Calculated properties

InSb₅Te₉ in P31m / r²SCAN+D3(BJ) (remark: doubtful: the gap is so narrow that the bands may be inverted) / average electron effective mass 0.23 m_0
4H-Ag in P63/mmc / r²SCAN+SOC / density of states within about 0.4 eV of the Fermi energy 0.268 states/eV per atom
Ta₂Co in I4/mcm, Ni_Co defect, substitution level 1/8 / DFT (PBEsol) / substitution energy 0.01 eV
CuMn2Se4 in Fd-3m, neutral Mn-on-Cu antisite, 28-atom cell, from the pure elements / PET-OMat-S (machine-learned potential) / ΔEf 0.07 eV
PbSnSeTe in R3̄m, S_Te defect (next to 6 Sn), substitution level 1/8 / DFT (PBEsol) / calculated energy separation between the highest filled and lowest empty states 0.031 eV
Ti₅NbC₂N₄ in P3m1, V_C⁰ defect (site 2 of 2), 48-atom simulation cell / DFT (r2SCAN) (remark: doubtful: the cells may differ in a second way, such as a distortion that only some of them made, so their differences needn't come from the stated change) / largest displacement of a host atom 0.109 Å
Cs₂WO₂F₄(010) slab in C2/m, 6.1-Å-thick slab / r²SCAN+rVV10 / calculated Eg 3.14 eV
Sr5Au2Ag in Fmmm, In substituting for Au, 1 in 8 / hybrid DFT (HSE06) / density of states within about 0.4 eV of the Fermi energy 0.597 states/eV per atom
K2OsO2Cl4 in I4/mmm, (101) surface, 10.8 Å film / hybrid DFT (HSE06) / surface formation energy 0.05 J/m2
Ta₆WMo₅ in C2/m, vanadium substitutional on molybdenum (site 3 of 3), substitution level 1/10 / DFT (PBEsol) / substitution energy 0.46 eV
Co₂AgCu₃ in P3m1, Ni_Cu defect (next to 3 Ag and 9 Cu), Ni doping level: 16.7% / HISS (remark: doubtful: the cells may be in different spin or electronic states, so their differences needn't come from the stated change) / density of states within about 0.4 eV of the Fermi energy 0.252 states/eV per atom / DOS spin polarization near EF -14.21 % / net μ_spin per cell 8.381 μB / maximum atom-resolved spin moment 2.174 μB
CsCl-type VRu / DFT (PBEsol) / density of states within about 0.4 eV of the Fermi energy 1.625 states/eV per atom
In₅N₂AsSb₂ in Cm / r²SCAN+SOC (remark: doubtful: it includes the strain energy of another functional's geometry) / formation energy -0.02 eV per atom
Mg9In2Sn in P4/mmm, Ag substituting for Mg (site 1 of 4), 1 in 36 / r²SCAN+D3(BJ) / substitution energy 0.13 eV
Fe6GaSi in P4/mmm / DFT (PBEsol) / cell parameter a 3.954 Å / cell length c 5.614 Å
AuAg5Zn6 in Cmmm, (010) surface, 19.7 Å film / DFT (r2SCAN) / surface formation energy 0.99 J/m2